compound & space group & system & theory & energy relative to the unstrained cell [meV/atom] & mean in-plane stress, positive in tension [GPa] \\
\hline
In₃Ga₅N₈ & No. 6 & +1.5% equibiaxial strain in (001) & MACE-MPA-0 (machine-learned potential) & 4.739 & 3.788 \\
Ga₃AlO₆ & No. 146 & -1.5% equibiaxial strain in (0001) & GFN1-xTB (tight binding) & 4.465 & -4.746 \\